Within HSE06 on r²SCAN geometries, cubic SrTiO3 (Pm-3m) with Zr on 12.5% of the Ti sites (2.1×10²¹ cm⁻³) (periodic array of neutral dopants, at the undoped r2SCAN lattice, no spin-orbit coupling) (remark: not checked against measurements; forms that distort the whole host were lower) is found to have an energy shift on doping of the lowest component of the split conduction band minimum of 0.064 eV, an unfolding weight of the lowest-energy CBM sublevel of 76 %, an E(2nd-lowest split CBM level, doped) − E_CBM(undoped) of 0.455 eV and an unfolding weight of the second CBM sublevel in order of increasing energy of 22 %.
AlSb (F-43m) with Sn on 3.12% of the Al sites (5.4×10²⁰ cm⁻³) (periodic array of neutral dopants, at the undoped r2SCAN+rVV10 lattice, no spin-orbit coupling) was studied in HSE06 on r²SCAN geometries (remark: not checked against measurements; the conduction band edge is ill-defined), where its doping-induced shift of the lowest level of the split conduction band edge (minority spin) equals -0.124 eV, its spectral wt. (lowest CB-edge sublevel, minority spin) equals 48 %, its minority-spin CB edge shift (doped − undoped), second-lowest split level equals 0.056 eV and its minority-spin spectral weight of the second-lowest level of the split conduction band edge equals 50 %.
C-substituted InAlP2 (P-4m2, 12.5% of the In sublattice, dopant concentration 1.4×10²¹ cm⁻³) (ordered alloy, periodic neutral dopants, undoped r2SCAN lattice parameters, site sym. m, w/o SOC) was studied in LAK on r²SCAN geometries (remark: not checked against measurements; another form is close in energy, and other methods may prefer it), where its doping-induced shift of the lowest level of the split conduction band edge (minority spin) equals -0.875 eV, its spectral wt. (lowest CB-edge sublevel, minority spin) equals 13 %, its minority-spin CB edge shift (doped − undoped), second-lowest split level equals 0.029 eV, its minority-spin spectral weight of the second-lowest level of the split conduction band edge equals 43 %, its doping shift of the third-lowest level of the split conduction-band edge in the minority-spin channel equals 0.273 eV and its spectral weight of the third-lowest level into which the conduction band edge splits, minority spin equals 7 %.
Within LAK on r²SCAN geometries, S-substituted GaSb (F-43m, 1.56% S occupancy on the Sb site, 2.7×10²⁰ cm⁻³) (neutral dopant repeated periodically, cell clamped at the dopant-free r2SCAN+rVV10 lattice, SO coupling ignored) (remark: not checked against measurements; the conduction band edge is ill-defined) is found to have an energy shift on doping of the lowest component of the split conduction band minimum of -0.352 eV, an unfolding weight of the lowest-energy CBM sublevel of 37 %, an E(2nd-lowest split CBM level, doped) − E_CBM(undoped) of 0.057 eV, an unfolding weight of the second CBM sublevel in order of increasing energy of 53 %, an energy change from undoped to doped crystal for the third-lowest sublevel of the conduction band minimum of 0.357 eV and a spectral weight of the third-lowest component of the split conduction band edge of 7 %.
Within LAK on r²SCAN geometries, Br-substituted ZnTe (F-43m, 1.56% Br occupancy on the Te site, 2.8×10²⁰ cm⁻³) (neutral dopant repeated periodically, cell clamped at the dopant-free r2SCAN+rVV10 lattice, SO coupling ignored) (remark: not checked against measurements) is found to have an energy shift on doping of the lowest component of the split conduction band minimum of -0.175 eV, an unfolding weight of the lowest-energy CBM sublevel of 62 %, an E(2nd-lowest split CBM level, doped) − E_CBM(undoped) of 0.114 eV and an unfolding weight of the second CBM sublevel in order of increasing energy of 34 %.
Within TASK on r²SCAN+rVV10 geometries, 2H-MoSe2 (P63/mmc) with Ru on 4.17% of the Mo sites (6.7×10²⁰ cm⁻³) (bulk layered crystal, periodic array of neutral dopants, at the undoped r2SCAN+rVV10 lattice, site symmetry mm2, no spin-orbit coupling) (remark: not checked against measurements; another form is close in energy, and other methods may prefer it) is found to have an energy shift on doping of the lowest component of the split conduction band minimum of -0.300 eV, an unfolding weight of the lowest-energy CBM sublevel of 11 %, an E(2nd-lowest split CBM level, doped) − E_CBM(undoped) of -0.154 eV, an unfolding weight of the second CBM sublevel in order of increasing energy of 11 %, an energy change from undoped to doped crystal for the third-lowest sublevel of the conduction band minimum of -0.006 eV and a spectral weight of the third-lowest component of the split conduction band edge of 51 %.
crystalline germanium (Fd-3m) doped to 1.4×10²¹ cm⁻³ with substitutional zinc (3.12 atomic percent) (neutral dopants in a periodic supercell, undoped r2SCAN lattice parameters, without SOC, CBM taken at L) was studied in TASK on r²SCAN geometries (remark: not checked against measurements), where its energy shift on doping of the lowest component of the split conduction band minimum equals 0.121 eV, its unfolding weight of the lowest-energy CBM sublevel equals 73 %, its E(2nd-lowest split CBM level, doped) − E_CBM(undoped) equals 0.473 eV and its unfolding weight of the second CBM sublevel in order of increasing energy equals 19 %.
AlAs (F-43m) at 6.25% C occupancy of the As site (1.4×10²¹ C atoms per cm³) (neutral dopants on a regular lattice, r2SCAN cell of the dopant-free crystal, SOC off) was studied in HSE06 on r²SCAN geometries (remark: not checked against measurements), where its energy shift on doping of the lowest component of the split conduction band minimum equals -0.013 eV, its unfolding weight of the lowest-energy CBM sublevel equals 66 %, its E(2nd-lowest split CBM level, doped) − E_CBM(undoped) equals 0.126 eV, its unfolding weight of the second CBM sublevel in order of increasing energy equals 24 %, its energy change from undoped to doped crystal for the third-lowest sublevel of the conduction band minimum equals 0.659 eV and its spectral weight of the third-lowest component of the split conduction band edge equals 9 %.
Within DFT (r2SCAN), GaN:F (P63mc, [F] = 1.2×10²¹ cm⁻³, 2.78% of N sites) (neutral-dopant supercell, cell held at the pristine r2SCAN lattice, mirror-only site symmetry, spin-orbit coupling omitted) (remark: not checked against measurements; another form is close in energy, and other methods may prefer it; the conduction band edge is ill-defined) is found to have an energy shift on doping of the lowest component of the split conduction band minimum of -1.512 eV, an unfolding weight of the lowest-energy CBM sublevel of 24 %, an E(2nd-lowest split CBM level, doped) − E_CBM(undoped) of 0.393 eV and an unfolding weight of the second CBM sublevel in order of increasing energy of 72 %.
AlAs (F-43m) with Si on 3.12% of the As sites (6.8×10²⁰ cm⁻³) (periodic array of neutral dopants, at the undoped r2SCAN lattice, no spin-orbit coupling) was studied in HSE06 on r²SCAN geometries (remark: not checked against measurements), where its energy shift on doping of the lowest component of the split conduction band minimum equals 0.021 eV, its unfolding weight of the lowest-energy CBM sublevel equals 67 %, its E(2nd-lowest split CBM level, doped) − E_CBM(undoped) equals 0.065 eV and its unfolding weight of the second CBM sublevel in order of increasing energy equals 33 %.
AlN:Si (P6₃mc) with [Si] = 6.7×10²⁰ cm⁻³ (1.39% of Al sites) (neutral-dopant supercell, cell held at the pristine r2SCAN lattice, mirror-only site symmetry, spin-orbit coupling omitted) was studied in TASK on r²SCAN geometries (remark: not checked against measurements; another form is close in energy, and other methods may prefer it), where its majority-spin energy shift due to doping of the lowest-lying state of the split conduction band bottom equals -1.363 eV, its spectral weight of the lowest level arising from conduction-band-edge splitting in the majority-spin channel equals 8 %, its 2nd-lowest majority-spin CBM sublevel shift (doped minus undoped) equals 0.022 eV and its majority-spin spectral weight of the second-lowest level of the split bottom of the conduction band equals 90 %.
2H-MoS2 (P63/mmc) with Sb on 6.25% of the S sites (2.3×10²¹ cm⁻³) (bulk layered crystal, periodic array of neutral dopants, at the undoped r2SCAN+rVV10 lattice, no spin-orbit coupling) was studied in r²SCAN on r²SCAN+rVV10 geometries (remark: not checked against measurements; its carriers are neither clearly free nor bound), where its doping-induced shift of the lowest level of the split conduction band edge (minority spin) equals -0.016 eV, its spectral wt. (lowest CB-edge sublevel, minority spin) equals 58 %, its minority-spin CB edge shift (doped − undoped), second-lowest split level equals 0.034 eV, its minority-spin spectral weight of the second-lowest level of the split conduction band edge equals 16 %, its doping shift of the third-lowest level of the split conduction-band edge in the minority-spin channel equals 0.132 eV and its spectral weight of the third-lowest level into which the conduction band edge splits, minority spin equals 17 %.
MgZnO2, Pmc2₁ phase, with 12.5% of Mg replaced by Hf (2.6 × 10^21 cm^-3) (ordered alloy, periodic neutral dopants, undoped r2SCAN lattice parameters, site sym. m, w/o SOC) was studied in HSE06 on r²SCAN geometries (remark: not checked against measurements; the host is distorted throughout the cell; the conduction band edge is ill-defined), where its energy shift on doping of the lowest component of the split conduction band minimum equals -1.137 eV, its unfolding weight of the lowest-energy CBM sublevel equals 70 %, its E(2nd-lowest split CBM level, doped) − E_CBM(undoped) equals 1.381 eV and its unfolding weight of the second CBM sublevel in order of increasing energy equals 25 %.
InGaZnO4 (R3m) with Pb on 6.25% of the In sites (7.7×10²⁰ cm⁻³) (crystal with Ga and Zn in separate layers, periodic array of neutral dopants, at the undoped r2SCAN lattice, no spin-orbit coupling) was studied in LAK on r²SCAN geometries (remark: not checked against measurements; its carriers are neither clearly free nor bound; the conduction band edge is ill-defined), where its majority-spin energy shift due to doping of the lowest-lying state of the split conduction band bottom equals -0.789 eV, its spectral weight of the lowest level arising from conduction-band-edge splitting in the majority-spin channel equals 43 %, its 2nd-lowest majority-spin CBM sublevel shift (doped minus undoped) equals 0.440 eV and its majority-spin spectral weight of the second-lowest level of the split bottom of the conduction band equals 57 %.
MgZnO2, Pmc2₁ phase, with 12.5% of Zn replaced by Sn (2.6 × 10^21 cm^-3) (ordered alloy, periodically repeated neutral dopants, lattice constants fixed at the undoped r2SCAN values, no SOC) was studied in LAK on r²SCAN geometries (remark: not checked against measurements; the host is distorted throughout the cell; the conduction band edge is ill-defined), where its energy shift on doping of the lowest component of the split conduction band minimum equals -1.757 eV, its unfolding weight of the lowest-energy CBM sublevel equals 44 %, its E(2nd-lowest split CBM level, doped) − E_CBM(undoped) equals 1.081 eV and its unfolding weight of the second CBM sublevel in order of increasing energy equals 49 %.
Within TASK on r²SCAN+rVV10 geometries, 2H-MoTe2 (P63/mmc) with Hf on 4.17% of the Mo sites (5.4×10²⁰ cm⁻³) (bulk layered crystal, periodic array of neutral dopants, at the undoped r2SCAN+rVV10 lattice, site symmetry mm2, no spin-orbit coupling) (remark: not checked against measurements; another form is close in energy, and other methods may prefer it) is found to have a majority-spin energy shift due to doping of the lowest-lying state of the split conduction band bottom of -0.392 eV, a spectral weight of the lowest level arising from conduction-band-edge splitting in the majority-spin channel of 7 %, a 2nd-lowest majority-spin CBM sublevel shift (doped minus undoped) of -0.056 eV, a majority-spin spectral weight of the second-lowest level of the split bottom of the conduction band of 18 %, a majority-spin shift of the third-lowest conduction-band-edge sublevel upon doping of 0.011 eV and a SW of the third-lowest conduction-band-edge sublevel, majority spin of 51 %.
the 4H polytype of SiC (P6₃mc) with beryllium substituted for 2.78% of its silicon atoms (1.3×10²¹ dopants per cm³) (periodic neutral impurity centers of 3m symmetry, hexagonal site with a first shell of 4 C, pristine r2SCAN lattice vectors, non-SOC calculation) was studied in LAK on r²SCAN geometries (remark: not checked against measurements; another form is close in energy, and other methods may prefer it), where its doping-induced shift of the lowest level of the split conduction band edge (minority spin) equals 0.100 eV, its spectral wt. (lowest CB-edge sublevel, minority spin) equals 84 %, its minority-spin CB edge shift (doped − undoped), second-lowest split level equals 0.323 eV and its minority-spin spectral weight of the second-lowest level of the split conduction band edge equals 15 %.
cubic In2O3 (space group Ia-3) in which Pb replaces 3.12% of the In atoms (9.5×10²⁰ cm⁻³) (periodically repeated neutral dopants, site with 6 O neighbors and point symmetry 2, r2SCAN lattice constants of the pristine host, no SOC) was studied in HSE06 on r²SCAN geometries (remark: not checked against measurements; another form is close in energy, and other methods may prefer it; its carriers are neither clearly free nor bound; the conduction band edge is ill-defined), where its majority-spin energy shift due to doping of the lowest-lying state of the split conduction band bottom equals -0.558 eV, its spectral weight of the lowest level arising from conduction-band-edge splitting in the majority-spin channel equals 76 %, its 2nd-lowest majority-spin CBM sublevel shift (doped minus undoped) equals 1.058 eV and its majority-spin spectral weight of the second-lowest level of the split bottom of the conduction band equals 23 %.
Within HSE06 on r²SCAN geometries, heavily bismuth-doped β-Ga2O3 (C2/m) with dopants occupying 4.17% of the gallium sites (1.6×10²¹ atoms/cm³) (r2SCAN cell dimensions of the dopant-free crystal, periodic neutral dopants on 6-coordinate sites with O ligands, local point group m, spin-orbit effects excluded) (remark: not checked against measurements; the conduction band edge is ill-defined) is found to have an energy shift on doping of the lowest component of the split conduction band minimum of -2.725 eV, an unfolding weight of the lowest-energy CBM sublevel of 21 %, an E(2nd-lowest split CBM level, doped) − E_CBM(undoped) of 0.381 eV and an unfolding weight of the second CBM sublevel in order of increasing energy of 77 %.
substitutionally Se-doped InAlP2 (P-4m2, 6.25% of P sites, 1.4×10²¹ cm⁻³) (ordered alloy, periodically repeated neutral dopants, lattice constants fixed at the undoped r2SCAN values, no SOC) was studied in DFT (r2SCAN) (remark: not checked against measurements), where its energy shift on doping of the lowest component of the split conduction band minimum equals -0.247 eV, its unfolding weight of the lowest-energy CBM sublevel equals 43 %, its E(2nd-lowest split CBM level, doped) − E_CBM(undoped) equals 0.058 eV and its unfolding weight of the second CBM sublevel in order of increasing energy equals 50 %.
AlN:Te (P63mc, [Te] = 1.3×10²¹ cm⁻³, 2.78% of N sites) (neutral-dopant supercell, cell held at the pristine r2SCAN lattice, mirror-only site symmetry, spin-orbit coupling omitted) was studied in DFT (r2SCAN) (remark: not checked against measurements), where its majority-spin energy shift due to doping of the lowest-lying state of the split conduction band bottom equals -1.348 eV, its spectral weight of the lowest level arising from conduction-band-edge splitting in the majority-spin channel equals 16 %, its 2nd-lowest majority-spin CBM sublevel shift (doped minus undoped) equals 0.011 eV and its majority-spin spectral weight of the second-lowest level of the split bottom of the conduction band equals 65 %.
silicon-doped cubic SrTiO3 (space group Pm-3m), 3.7% Ti-site substitution, 6.2×10²⁰ cm⁻³ (neutral dopants on a regular lattice, r2SCAN cell of the dopant-free crystal, SOC off) was studied in TASK on r²SCAN geometries (remark: not checked against measurements), where its energy shift on doping of the lowest component of the split conduction band minimum equals 0.011 eV, its unfolding weight of the lowest-energy CBM sublevel equals 90 %, its E(2nd-lowest split CBM level, doped) − E_CBM(undoped) equals 0.169 eV and its unfolding weight of the second CBM sublevel in order of increasing energy equals 7 %.
Within DFT (r2SCAN), InGaZnO4 (R3m) containing 3.1×10²¹ cm⁻³ of Tl_Zn defects (25% of Zn sites) (gallium and zinc occupying different crystal layers, neutral dopant superlattice, r2SCAN cell parameters of the undoped host, SOC excluded) (remark: not checked against measurements; its carriers are neither clearly free nor bound) is found to have an energy shift on doping of the lowest component of the split conduction band minimum of -0.596 eV, an unfolding weight of the lowest-energy CBM sublevel of 85 %, an E(2nd-lowest split CBM level, doped) − E_CBM(undoped) of 1.897 eV and an unfolding weight of the second CBM sublevel in order of increasing energy of 13 %.
Within DFT (r2SCAN), N-substituted InSb (F-43m, 6.25% N occupancy on the Sb site, 9.0×10²⁰ cm⁻³) (neutral dopant repeated periodically, cell clamped at the dopant-free r2SCAN+rVV10 lattice, SO coupling ignored) (remark: not checked against measurements; the doped cell's gap is inverted; the doped cell is a semimetal) is found to have an energy shift on doping of the lowest component of the split conduction band minimum of -0.793 eV, an unfolding weight of the lowest-energy CBM sublevel of 67 %, an E(2nd-lowest split CBM level, doped) − E_CBM(undoped) of 1.367 eV and an unfolding weight of the second CBM sublevel in order of increasing energy of 27 %.
substitutionally Te-doped InAlP2 (P-4m2, 6.25% of P sites, 1.4×10²¹ cm⁻³) (ordered alloy, periodically repeated neutral dopants, lattice constants fixed at the undoped r2SCAN values, no SOC) was studied in LAK on r²SCAN geometries (remark: not checked against measurements), where its energy shift on doping of the lowest component of the split conduction band minimum equals -0.361 eV, its unfolding weight of the lowest-energy CBM sublevel equals 40 %, its E(2nd-lowest split CBM level, doped) − E_CBM(undoped) equals 0.060 eV, its unfolding weight of the second CBM sublevel in order of increasing energy equals 49 %, its energy change from undoped to doped crystal for the third-lowest sublevel of the conduction band minimum equals 0.221 eV and its spectral weight of the third-lowest component of the split conduction band edge equals 9 %.
Within TASK on r²SCAN+rVV10 geometries, Hf-doped 2H-MoS2 (P63/mmc) with 4.17% of Mo sites substituted (7.7×10²⁰ cm⁻³) (layered bulk, neutral dopants in a periodic supercell, undoped r2SCAN+rVV10 lattice parameters, without SOC) (remark: not checked against measurements; its carriers just fill a band of the ordered array, and might be free in a random alloy) is found to have an energy shift on doping of the lowest component of the split conduction band minimum of -0.032 eV, an unfolding weight of the lowest-energy CBM sublevel of 22 %, an E(2nd-lowest split CBM level, doped) − E_CBM(undoped) of 0.041 eV, an unfolding weight of the second CBM sublevel in order of increasing energy of 55 %, an energy change from undoped to doped crystal for the third-lowest sublevel of the conduction band minimum of 0.102 eV and a spectral weight of the third-lowest component of the split conduction band edge of 15 %.